DFT results

[PBE0-D3(BJ)//ωB97X-D3(BJ)] gaseous MoCp2(OMe)2, name: bis(cyclopentadienyl)dimethoxomolybdenum (remark: not checked against measurements): vertical ionization energy = 6.17 eV, adiabatic ionization energy = 5.82 eV
[rev-vdW-DF2] CH₃CH(CH₃)O overlayer on TiN(100) with both N and Ti exposed, in-plane cell area 1.07 nm² (remark: not checked against measurements): mean formation energy per adsorbate (0.9 per nm², against CH4(g), H2O(g) and H2(g)) = 0.84 eV, mean formation energy per adsorbate (3.7 per nm², against CH4(g), H2O(g) and H2(g)) = 0.70 eV, mean formation energy per adsorbate (4.7 per nm², against CH4(g), H2O(g) and H2(g)) = 0.79 eV, mean formation energy per adsorbate (5.6 per nm², against CH4(g), H2O(g) and H2(g)) = 0.95 eV, mean formation energy per adsorbate (6.5 per nm², against CH4(g), H2O(g) and H2(g)) = 1.30 eV
[DFT-r2SCAN] an O vacancy near the interface of Si4O5N2 on Si(001), 0.8 Å into the amorphous Si4O5N2 from interface 1, total charge 0, reaction: among the atoms of Si-Si + H2, a step that breaks H-H and forms Si-H and Si-H (remark: one path at one site in one model; a more direct path may be much lower; not checked against measurements): forward barrier = 0.69 eV, reverse barrier = 2.77 eV
[HSE06 ΔSCF on r²SCAN+rVV10 geometries] bare (100)-oriented silicon surface with asymmetric dimers in a primitive (2×2) pattern, surface Si atom (bonded to 3 Si, and to Ta of the adsorbate; 0.4 Å below the adsorbate-free surface's top heavy atom) beside intact adsorbed TaCl5, surface concentration Γ = 0.85 nm⁻² (remark: its lab check passed, but had no case like this; partly dissociated, with a bond stretched by over 18%; at best metastable, as a reacted form is lower): core-level Si 2p3/2 binding energy (from the vacuum level of the adsorbate-free surface, calibrated to one measured line) = 104.19 eV, core-level Si 2p3/2 binding-energy shift (relative to the substrate's own line) = -0.10 eV
[ωB97M-V//r²SCAN+rVV10] fluorinated β-phase Ga₂O₃(010) with 11.6 F per square nanometre, ligand transfer F* + HCl → Cl* + HF, which hands Cl to a top Ga atom (originally bonded to 3 F and 2 O), surface area of 1.37 nm² per cell (remark: not checked against measurements; the surface is metastable, as it has a lower form): adsorption energy before reaction (negative if bound) = -0.66 eV, reaction energy (from the separated reactants to the separated products) = -0.39 eV, reaction energy (from the separated reactants to the adsorbed products, before desorption) = -1.41 eV, desorption energy of the gaseous product = 1.02 eV
[DFT-HSE06] aluminum nitride, In-for-Al substitution (In_Al), charge-state-specific ground-state geometry (remark: not checked against measurements): change in formation energy at a hydrostatic volume change of -1.5% (charge 0) = 177 meV, change in formation energy at a hydrostatic volume change of +1.5% (charge 0) = -172 meV, change in formation energy at -2% biaxial strain in the (001) plane (charge 0) = 329 meV, change in formation energy at +2% biaxial strain in the (001) plane (charge 0) = -321 meV, change in formation energy at -1% strain under uniaxial stress along [100] (charge 0) = 58 meV, change in formation energy at +1% strain under uniaxial stress along [100] (charge 0) = -59 meV
[rev-vdW-DF2//r²SCAN+rVV10] Cl-terminated monoclinic HfO₂(1̄11) (2.3 terminal and 6.9 bridging Cl nm⁻²), reaction Cl* + MoOCl4 → MoOCl5* (bound by one of its O in the place of that Cl), A = 1.31 nm² per cell (remark: not checked against measurements; includes the strain of a crowded layer): reaction energy (from the separated reactants to the adsorbed products) = -0.01 eV
[ωB97M-V//ωB97X-D3(BJ)] gas-phase dissociative ionization e⁻ + AsMe2(NCO) → AsMe2 + NCO⁺ + 2 e⁻ (remark: not checked against measurements): thermochemical threshold energy at 0 K = 15.15 eV
[r²SCAN + Boltzmann transport with electron-phonon scattering] AlB2-type scandium diboride (remark: this method missed its lab check): phonon-limited resistivity at 295 K (along a) = 8.17 μΩ cm, phonon-limited resistivity at 295 K (along c) = 9.03 μΩ cm, phonon-limited resistivity at 295 K (from the conductivity's mean over directions) = 8.44 μΩ cm, electron mean free path at 295 K, as ρλ over the phonon-limited resistivity = 12.6 nm
[optB88-vdW//rev-vdW-DF2] the reaction RuCp2(g) + 20 H2O(g) → Ru(s) + 10 CO2(g) + 25 H2(g) (remark: this method missed its lab check, putting depositions too far uphill): electronic reaction energy = 6.74 eV, reaction free energy with each gas at 1 bar (200 °C) = -4.61 eV, reaction free energy with each gas at 1 bar (300 °C) = -6.07 eV, reaction free energy with each gas at 1 bar (400 °C) = -7.61 eV
[rev-vdW-DF2] Ir(CH₃C(O)CC(CH₃)O)(C₂H₄)₂* → Ir(C₂H₄)₂* + CH₃C(O)CC(CH₃)O* on Ir(211) (remark: this method missed its lab check): activation barrier from the adsorbed reactant = 0.28 eV
[CCSD(T)//ωB97X-D3(BJ)] gaseous CHF2I, name: difluoroiodomethane (remark: not checked against measurements): adiabatic electron affinity (the anion is in loosely held pieces) = 1.15 eV, anion vertical detachment energy (the anion is in loosely held pieces) = 3.39 eV
[DFT-r2SCAN] amorphous In-Ga-Zn-O (In:Ga:Zn = 4:2:3), In atom (bonded to 5 O; to 6 O without the defect; 3.82 Å from the defect) at an O vacancy (charge +2; the missing O was bonded to 2 In, 1 Ga and 1 Zn; nearest metals Zn at 2.0 Å, In at 2.3 Å, In at 2.4 Å, Ga at 2.5 Å and Ga at 2.7 Å) (remark: not checked against measurements; a learned potential made the glass; without the cell's charged background, about 0.2 eV higher per unit of positive charge; with the core hole its sign may differ): initial-state In 1s binding-energy shift (relative to its element's mean in the defect-free film) = -0.04 eV, initial-state In 1s binding-energy shift (relative to the same atom without the defect) = 0.42 eV
[DFT (LDA)] vacancy-compensated Al-doped Pca2₁ Hf₀.₅Zr₀.₅O₂, Al on 6.25% of cation sites and vacancies on 1.56% of O sites, (001) film, equibiaxial strain -1%, one SQS realization, cell contents Hf₁₅Zr₁₅Al₂O₆₃ (remark: not checked against measurements): lattice constant a = 5.127 Å, lattice constant b = 4.928 Å, lattice constant c = 5.036 Å
[HISS] oxygen-vacancy–sulfur complex near the interface of an amorphous Al₂O₃ film on amorphous InGaZnO₄, d_int = 0.6 Å (in a-Al₂O₃, from interface #1) (remark: one site in one model; includes a wider rearrangement of the stack; the same calculation in HSE06 missed its lab check): transition level above valence band of amorphous InGaZnO4 (+2/0) = 2.65 eV
[PBEsol with a finer k-mesh on r²SCAN+rVV10 geometries] (001)-oriented m-ZrO₂ (P21/c) between two ruthenium (0001) electrodes shorted to each other, 8 cation planes thick, clamped to the polar phase's lattice, twofold axis a along the polar phase's long axis, hcp Ru strained to fit the film, abrupt single-domain model (remark: the same calculation in HSE06 missed its lab check; the electrode is strained by up to 5.5%): electron barrier (mean of both interfaces) = 0.93 eV, hole barrier (mean of both interfaces) = 2.71 eV